Calculated properties

HSE06 on r²SCAN geometries run on low-density non-crystalline InGaZnO₄ (mass density 5.24 g/cm³), Ga atom (bonded to 4 O at 1.82 to 1.86 Å), non-defective cell, melt-quench realization 3 (remark: such values missed their lab check; a learned potential made the glass) finished: quadrupole coupling C_Q of ⁷¹Ga = -16.1 MHz
r²SCAN run on indium gallium oxide (amorphous, 1 In per 1 Ga), Ga atom (bonded to 5 O; 3.58 Å from the defect) at an O vacancy holding one H (charge +1; as H on metal; the missing O was bonded to 1 In and 2 Ga; nearest metals Ga at 1.8 Å, Ga at 2.2 Å, In at 2.5 Å, Ga at 2.8 Å and In at 3.6 Å) (remark: such values missed their lab check; a learned potential made the glass) finished: quadrupole coupling C_Q of ⁷¹Ga = 13.9 MHz, field-gradient asymmetry η = 0.80
r²SCAN with semicore states run on amorphous Ga-Zn oxide (Ga:Zn = 5:1), Ga atom (bonded to 4 O at 1.84 to 1.91 Å), defect-free, quenched sample 2 (remark: such values missed their lab check; a learned potential made the glass) finished: quadrupole coupling C_Q of ⁷¹Ga = 37.8 MHz
r²SCAN run on amorphous oxide with a metal composition of In:Ga:Zn = 1:2:1, Ga atom (with a share of the trapped electrons; neighbours O at 1.92, 1.93 and 1.96 Å; nearest metal Ga at 2.58 Å; 1.51 Å from the defect) at an O vacancy (charge 0; the missing O was bonded to 2 Ga and 1 Zn; nearest metals Ga at 1.5 Å, Ga at 1.6 Å, Zn at 2.1 Å, Zn at 3.4 Å and Ga at 3.5 Å) (remark: such values missed their lab check; a learned potential made the glass) finished: quadrupole coupling C_Q of ⁷¹Ga = -22.1 MHz, field-gradient asymmetry η = 0.61
r²SCAN run on amorphous Ga2O3, Ga atom (bonded to 4 O; 3.60 Å from the defect) at an O vacancy (charge 0; the missing O was bonded to 3 Ga; nearest metals Ga at 1.5 Å, Ga at 1.6 Å, Ga at 2.5 Å, Ga at 3.3 Å and Ga at 3.3 Å) (remark: such values missed their lab check; a learned potential made the glass) finished: quadrupole coupling C_Q of ⁷¹Ga = -21.7 MHz, field-gradient asymmetry η = 0.74
r²SCAN run on indium gallium oxide (amorphous, 1 In per 5 Ga), Ga atom (bonded to 5 O; to 6 O without the defect; 3.72 Å from the defect) at interstitial H (charge -1; as H on metal; nearest metals Ga at 1.5 Å, Ga at 2.5 Å, In at 2.5 Å, Ga at 3.0 Å and Ga at 3.2 Å) (remark: such values missed their lab check; a learned potential made the glass; usually not the lowest form at this charge; includes a lasting rearrangement of the glass) finished: quadrupole coupling C_Q of ⁷¹Ga = -9.6 MHz, field-gradient asymmetry η = 0.81
HSE06 on r²SCAN geometries run on amorphous In-Ga-Zn oxide (In:Ga:Zn = 1:3:2), Ga atom (bonded to 4 O at 1.83 to 1.85 Å), defect-free, quenched sample 3 (remark: such values missed their lab check; a learned potential made the glass) finished: quadrupole coupling C_Q of ⁷¹Ga = 16.5 MHz
HSE06 on r²SCAN geometries run on amorphous In-Ga-Zn oxide (In:Ga:Zn = 2:1:1), Ga atom (bonded to 4 O; 3.46 Å from the defect) at an O vacancy holding one H (charge +1; as H on metal; the missing O was bonded to 2 In and 2 Zn; nearest metals Zn at 1.8 Å, Zn at 2.0 Å, In at 2.3 Å, In at 2.6 Å and Ga at 3.4 Å) (remark: such values missed their lab check; a learned potential made the glass) finished: quadrupole coupling C_Q of ⁷¹Ga = 19.2 MHz
r²SCAN run on amorphous In-Ga-Zn oxide (In:Ga:Zn = 1:4:1), Ga atom (bonded to 4 O at 1.81 to 1.94 Å), defect-free, quenched sample 1 (remark: such values missed their lab check; a learned potential made the glass) finished: quadrupole coupling C_Q of ⁷¹Ga = 25.9 MHz, field-gradient asymmetry η = 0.41